Computed values

r2SCAN-D4//ωB97X-D3(BJ) predicts that the gas-phase dissociation GeH3(NMe2) → GeH2(NMe2) + H (remark: not checked against measurements) has a bond cleavage energy at 0 K of 3.18 eV. rev-vdW-DF2 gives the reaction Sc(cyclo[C(CH2)CHCHCHCH])* → Sc* + cyclo[C(CH2)CHCHCHCH]* on Al/Sc-terminated Al3Sc(111) precovered with 12.1 N per nm² (cell cross-section 1.16 nm^2) (remark: this method missed its lab check on clean surfaces' barriers; the surface itself rearranges; the layer rearranges into a lower form than its reference; the layer has a lower arrangement that the search missed; counts from the reactant's rearranged layer; the top may be too high, as its layer is in a higher form than the reactant's; may include a further rebuilding of the surface) a transition-state energy relative to the adsorbed reactant of 2.71 eV. DFT (r2SCAN) gives Cl occupying Al sites at the coincidence-lattice interface of Al3Sc(111) against Ta-terminated TaN(0001) (WC structure) (solute occupying an Al site 3.6 Å from the interface plane, one per 0.87 nm², surface cells matched 1:4, rotated by 0°, TaN strained -1.6% and -1.6%) (remark: not checked against measurements; an idealized interface, with no sites tried inside the TaN) a segregation energy E_seg (zero: solute substituting in bulk Al3Sc, negative: bound) of -0.42 eV. r2SCAN+rVV10//rev-vdW-DF2 predicts that Al(CH3) adsorbed on Mo(110) (cell cross-section 1.12 nm^2) (remark: not checked against measurements; lies above a mixture of thinner and denser layers in rev-vdW-DF2) has an average formation energy per adsorbate with respect to solid Al, CH4 gas and H2 gas, 5.3 adsorbates/nm² of -0.90 eV. r2SCAN-D4//ωB97X-D3(BJ) predicts that the dissociation of GeFBr2 into GeBr2 and F in the gas phase (remark: not checked against measurements) has a bond cleavage energy at 0 K of 3.43 eV. rev-vdW-DF2 predicts that Ir(CH2CHCCH2)Cp adsorbed on Ir(211) has a net QTAIM charge on the adsorbate of -0.26 e, a work function change upon adsorption at one adsorbate per 1.82 nm² of -0.85 eV and a highest harmonic wavenumber of the adsorbate of 3114 1/cm. DD-PBE0 on HSE06 geometries predicts that Ga on Si's site next to Ga on Si's site in diamond cubic Si (space group Fd-3m) (charge -1, spin 1/2, about D3d symmetry) has a total net spin on gallium atoms of 0.46 electrons and a total net spin on silicon atoms of 0.55 electrons. ωB97M-V//ωB97X-D3(BJ) gives the gas-phase dissociative ionization e⁻ + ZnH(NMe2) → Zn(NMe2)⁺ + H + 2 e⁻ (remark: not checked against measurements) a reaction threshold energy from thermochemistry at 0 K of 10.79 eV. r2SCAN+rVV10 predicts that a free-standing Hf0.5Zr0.5O2 slab (parent phase: polar orthorhombic Pca21, orientation: (110), cation layers: 4) (spontaneous polarization along c, Hf/Zr/Hf/Zr plane sequence, bare slab) (remark: not checked against measurements) has a polar displacement in the middle of the film as a fraction of the bulk value, along the bulk displacement direction of 80 %, a magnitude of the in-plane cation–anion polar displacement at the film center of 0.231 angstrom and a magnitude of the relative cation–anion displacement along the surface normal in the middle of the slab of 0.000 angstrom. r2SCAN+rVV10 predicts that one Xe atom in organosilicate glass (SiCOH) with two methyl groups to three Si (modelled as Si27C18O45H54) (at one cell's bottleneck, centred 1.86 Å from the nearest atom of the undisturbed glass, closest contact Xe to H 3.00 Å) (remark: not checked against measurements; the glass is a bond-switching model; one of the path's saddles is unconfirmed, so the barrier may be too low; a lower path may be missing) has a percolation barrier for permeation through the glass, measured from the free gas of 0.48 eV, a diffusion barrier (highest point on the lowest-barrier path through the glass, relative to the lowest-energy site) of 0.69 eV and a zero-point energy (ZPE) correction to the energy barrier for permeation of 0.01 eV. TASK on r2SCAN geometries gives R3m InGaZnO4 with 25% of the Ga atoms replaced by Lu (3.1×10²¹ cm⁻³) (crystalline, separate Ga and Zn layers, periodic dopants (q = 0), undoped r2SCAN cell, w/o SOC) (remark: the same calculation in HSE06 missed its lab check) a theoretical Eg(doped) − Eg(undoped), taken between host-like band edges of 0.190 eV. RPBE//r2SCAN+rVV10 predicts that the reaction Zr* + 4 F* + 2 Hhfac(g) → Zr vacancy + ZrF2(hfac)2(g) + 2 HF(g) at a top Zr atom (originally bonded to 6 F) on (-111) crystal plane of beta-phase ZrF4, as a surface (1.80 nm^2 surface supercell) (remark: r2SCAN+rVV10 missed its lab check on which materials etch) has a total reaction energy per atom removed of 0.94 eV. DFT (r2SCAN) gives O-vacancy defect in an a-In-Ga-O film composition of In:Ga = 1:1 (atomic) (S2 (180-atom structural model)) (remark: a learned potential made the glass; not checked against measurements) a mean O-site energy relative to the most stable form identified, over all O sites, +2 charge state, local relaxations only of 1.47 eV and a standard deviation of the site-resolved energy over all O sites for q = +2, each only locally relaxed of 0.75 eV. transition-state theory on r2SCAN+rVV10 predicts that the reaction O-H* + RuCp2 → O-Ru(C5H5)* + CpH (RuCp2 = bis(cyclopentadienyl)ruthenium) at a full inhibitor layer of (dimethylamino)trimethylsilane (bound by SiMe3(NMe2) + H* → SiC3H9* + C2H7N; 2.8 per nm²), less one molecule per cell, on a-SiO2 with a surface OH coverage of 4.1 per nm² (1.45 nm² supercell, gas pressure 10 Pa) (remark: not checked against measurements; one patch of a glass that a learned potential made; the slab has a lower form; with estimated vibrations) has a log10 of the desorption rate constant of the gaseous product in s⁻¹ at 250 °C of 4.0 and a log10 of the reaction probability at 250 °C of -19.8. r2SCAN+rVV10 predicts that a coherent epitaxial Os film on Hf(0001) (3 ML) (remark: the slab's magnetism may be an artefact) has a work function of 4.76 eV, a minimum interatomic distance between the first monolayer and substrate Hf of 2.75 angstrom, an unsigned Hirshfeld spin moment per atom in the outermost layer of 0.00 μ_B and a d-band centre of the outermost atomic layer, referenced to the Fermi energy of -1.51 eV. PBEsol + Landauer transport gives the Σ35 (513)[11-2] symmetric tilt grain boundary in bcc Ta (remark: the same calculation in r2SCAN missed its lab check; may depend on the cell's size) an area-normalized resistance of 0.944 fΩ m², a mean probability of electron backscattering at the interface of 62.6 % and a conductance per area from the Landauer formula of 0.6635 ×10¹⁵ S/m². B3LYP-D4/C-PCM with 12 explicit outer waters gives [RuBr(H2O)5]²⁺(aq) (octahedrally coordinated, doublet spin state) an av. Ru–Br bond distance of 2.495 angstrom, an average ruthenium–water bond length of 2.075 angstrom, a number of H-bonds donated by the solute to the outer waters of 10 and a total number of HBs accepted from the outer solvating waters of 1. HSE06//r2SCAN+rVV10 predicts that a fluorine-terminated MgO(111) slab with 13.1 bridging F per nm², modified by substituting 2 F for each of 1.1 O atoms per nm² (0.92 nm^2 surface supercell) (remark: a rebuilt layer, which a real surface needn't reach) has a valence band maximum of the slab's upper half relative to vacuum of -9.64 eV and a lowest unoccupied state in the upper half of the slab, referenced to the vacuum level of -3.10 eV. DD-PBE0 on HSE06 geometries predicts that Al on Si's site next to interstitial O in 4H-SiC (space group P63mc) (4H polytype, charge 0, spin 1/2, on the quasi-cubic site of Si, about Cs symmetry, nucleus: Al with 1 O at 1.86 Å and 4 C at 1.93 to 2.36 Å, part of the defect, 2.36 Å from the atom with the most spin) has a ²⁷Al nuclear quadrupole coupling constant (NQCC) of 20.4 MHz and a Voronoi spin population of the atom of 0.016 electrons. HSE06 on r2SCAN+rVV10 geometries predicts that yttrium- and gadolinium-doped Pca2_1 Hf0.5Zr0.5O2 with the two dopants on 3.12% and 3.12% of the cation sites respectively and 1.56% of the O sites vacant for charge compensation (stress-free cell, one SQS of composition Hf15Zr15YGdO63, uniform +P to -P reversal, polar ↔ spacer layers) (remark: 4f levels left out) has a theoretical VBM–CBM gap (at the transition state) of 5.17 eV. r2SCAN+rVV10 predicts that antipolar orthorhombic Pbca Hf0.5Zr0.5O2 with a germanium cation fraction of 25% (fully relaxed Hf12Zr12Ge8O64 supercell, one special quasi-random structure) has an effective coordination number of Ge of 5.1, an average length of bonds to Ge of 1.876 angstrom, an effective coordination number of Hf of 6.6, an average length of bonds to Hf of 2.123 angstrom, an effective coordination number of Zr of 6.6 and an average length of bonds to Zr of 2.139 angstrom. r2SCAN-D4//ωB97X-D3(BJ) predicts that the vapor-phase conversion of SiH2I2 and Al(CH3)3 into SiH2ICH3 and Al(CH3)2I by exchange of ligands (remark: not checked against measurements) has a ΔH‡(298 K) relative to separated reactants on the singlet surface of 61.2 kJ/mol. hybrid DFT (HSE06) gives the As_i defect in ScAl7N8 (space group Cm, No. 8) (ordered alloy, elemental reference states for all atomic chemical potentials) (remark: a lower state may be missing; an unsure finite-size correction; not checked against measurements) a formation energy E_f of the defect with charge +5 for a Fermi level at the top of the valence band of -2.13 eV. optB88-vdW//rev-vdW-DF2 predicts that H scission step BH2OC(CH3)(CHC(CH3)(O))* → BHOC(CH3)(CHC(CH3)(O))* + H* on the (0001) facet of Co (remark: the same calculation in rev-vdW-DF2 missed its lab check) has a transition-state energy relative to the adsorbed reactant of 0.21 eV and an ETS relative to the gas-phase reactant of -1.26 eV. ωB97M-V//ωB97X-D3(BJ) gives the gas-phase reaction HF + SiH3OSiOSiH3 → SiHF(OSiH3)2 (second reactant: a molecular model of a twofold Si, which is a silylene; surface modeled: silica) (remark: not checked against measurements) a ΔH‡(298 K) relative to separated reactants on the singlet surface of 63.4 kJ/mol. DFT (r2SCAN) gives an O atom (bonded to 3 Ga; 2.85 Å from the defect) at an O vacancy (charge +2; the missing O was bonded to 2 In, 1 Ga and 1 Zn; nearest metals Zn at 2.5 Å, In at 2.5 Å, Ga at 2.7 Å, In at 2.8 Å and Zn at 3.1 Å) in non-crystalline InGaZnO4 (remark: such values missed their lab check; a learned potential made the glass) a ¹⁷O QCC (C_Q) of 5.16 MHz and an asymmetry parameter of the nuclear quadrupole interaction of 0.49. ωB97X-D3(BJ) gives gaseous SiHBr2⁻ (singlet, anion of: dibromosilyl radical) a zero-point energy correction of 0.262 eV. r2SCAN+rVV10 predicts that the reaction Al-N + H2 → Al-H + H-N of one molecule with one Al-N bond in glassy AlN (at one 2.06 Å bond picked as typical, with the attacked Al bonded to 4 N, and the leaving N to 5 Al at angles of 90°, 96°, 110° and 154° to the bond) (remark: a learned potential made the glass) has a theoretical electronic gap of the cell at k = 0 before the gas molecule enters of 2.61 eV. DFT (r2SCAN) predicts that R3m InGaZnO4 with 11.1% of the Ga atoms replaced by Hf (1.4×10²¹ cm⁻³) (crystalline, separate Ga and Zn layers, periodic dopants (q = 0), undoped r2SCAN cell, w/o SOC) (remark: not checked against measurements) has a band velocity at EF normalised to the undoped value after correction for band folding by the dopant array of 0.99, a Fermi-surface spectral weight of the unfolded band of 98 %, a Hf contribution to the band at the Fermi level of 1.1 % and a projected weight of the undoped band on the atom to be replaced, at the Fermi surface of 1.8 %. HSE06 ΔSCF on r2SCAN geometries predicts that the Na_Ca defect in fluorite CaF2 (charge -1, atom: F with 3 Ca at 2.30 Å and 1 Na at 2.43 Å, 2.4 Å from the defect) (remark: such values missed their lab check, which had only other elements) has a F 1s core-level shift (CLS) referenced to the ideal bulk crystal of -0.92 eV. LAK + Boltzmann transport with a constant mean free path predicts that Pt5CdAs (space group P4/mmm, No. 123) (r2SCAN-optimized geometry) (remark: the same calculation in r2SCAN missed its lab check) has a low-field ordinary Hall constant at 295 K for a field applied along the a direction (positive if hole-like) of 6.22 ×10⁻¹⁰ m³/C, a weak-field ordinary Hall constant at 295 K for a c-axis field (positive if hole-like) of 3.57 ×10⁻¹⁰ m³/C and an ordinary Hall coefficient R0 in the weak-field limit at 295 K, averaged over directions (negative for electron-like carriers) of 5.33 ×10⁻¹⁰ m³/C. RPBE on rescaled rev-vdW-DF2 geometries predicts that Ni/Si-terminated NiSi(111) with one Ni atom 1.7 Å below the surface replaced by Mo (indices refer to a cell with b < a < c) (remark: the same calculation in rev-vdW-DF2 missed its lab check on pure metals) has an E_sub (Mo from Mo(s), Ni to FM Ni(s)) of 1.23 eV and a seg. energy (ref. like site at depth 4.0 Å, negative favors this site) of -0.06 eV.